compound, space group, method, calculated band gap [eV]
farringtonite Mg3(PO4)2, No. 14, HSE06, 7.16